theta-aluminium oxide in #12, interstitial platinum (Pt_i) diffusion, path: the lowest for long-range travel along one line, charge +2
functional: HSE06
remark: a rival form or path lies close; not checked against measurements
volume of migration, defined as +∂Em/∂p: -2.6 Å3
strain derivative of the migration barrier for biaxial strain in the (001) plane (tensile positive): 114 meV/%
strain sensitivity of the diffusion (migration) barrier, ∂Em/∂ε, uniaxial stress along [100], tension positive: -125 meV/%

cubic indium(III) phosphide in #216, interstitial hafnium (Hf_i) diffusion, path: the lowest for long-range travel, charge +4
functional: HSE06
remark: the same calculation in r2SCAN missed its lab check
volume of migration, defined as +∂Em/∂p: 2.1 Å3
strain derivative of the migration barrier for biaxial strain in the (001) plane (tensile positive): -8 meV/%
min. dE_m/dε over orientations (uniaxial stress ∥ [110], tensile ε > 0): -29 meV/%
maximum strain derivative of the migration barrier over orientations, uniaxial stress along [110] (tensile strain positive): 20 meV/%

WC-type tantalum mononitride, vacancy-assisted diffusion of substitutional zirconium on tantalum sites, path: the lowest for long-range travel
functional: PBEsol
remark: a rival form or path lies close; not checked against measurements
volume of migration, defined as +∂Em/∂p: 3.0 Å3
strain derivative of the migration barrier for biaxial strain in the (001) plane (tensile positive): -205 meV/%
min. dE_m/dε over orientations (uniaxial stress ∥ [100], tensile ε > 0): -136 meV/%
maximum strain derivative of the migration barrier over orientations, uniaxial stress along [100] (tensile strain positive): 42 meV/%

o-hafnium dioxide in #29, vacancy-assisted diffusion of substitutional sulfur on oxygen sites, path: the lowest for long-range travel along one line, charge 0
functional: HSE06
remark: a rival form or path lies close; not checked against measurements
volume of migration, defined as +∂Em/∂p: 12.0 Å3
strain derivative of the migration barrier for biaxial strain in the (001) plane (tensile positive): -117 meV/%
strain sensitivity of the diffusion (migration) barrier, ∂Em/∂ε, uniaxial stress along [100], tension positive: -21 meV/%

wurtzite gallium(III) nitride, interstitial iron (Fe_i) diffusion, path: the lowest for long-range travel within one plane, charge +1
functional: r2SCAN
remark: a rival form or path lies close; not checked against measurements
volume of migration, defined as +∂Em/∂p: 2.0 Å3

cubic gallium(III) arsenide, vacancy-assisted diffusion of substitutional hafnium on gallium sites, path: the lowest for long-range travel, charge -2
functional: HSE06
remark: a rival form or path lies close; the same calculation in r2SCAN missed its lab check
volume of migration, defined as +∂Em/∂p: 1.6 Å3
lowest slope of migration energy vs. tensile biaxial strain in the (001) plane among hop orientations: -56 meV/%
dE_m/dε for in-plane biaxial strain, (001) plane (ε > 0 in tension, max. over orientations): 46 meV/%
min. dE_m/dε over orientations (uniaxial stress ∥ [110], tensile ε > 0): -38 meV/%
maximum strain derivative of the migration barrier over orientations, uniaxial stress along [110] (tensile strain positive): 47 meV/%

zircon (ZrSiO4), interstitial ruthenium (Ru_i) diffusion, path: the lowest for long-range travel, charge +1
functional: r2SCAN
remark: a change of spin could lower the barrier; a rival form or path lies close; not checked against measurements
volume of migration, defined as +∂Em/∂p: 2.4 Å3

α-quartz GeO2 in P3121, Cl migration by the vacancy mechanism, path: the lowest for long-range travel along one line, on O's site, paired with a vacancy of O, charge +3
functional: r2SCAN
remark: the pair may not be bound; a rival form or path lies close; depends on the cell's size; not checked against measurements
volume of migration, defined as +∂Em/∂p: -16.9 Å3
strain derivative of the migration barrier for biaxial strain in the (001) plane (tensile positive): 13 meV/%
min. dE_m/dε over orientations (uniaxial stress ∥ [100], tensile ε > 0): -91 meV/%
maximum strain derivative of the migration barrier over orientations, uniaxial stress along [100] (tensile strain positive): 81 meV/%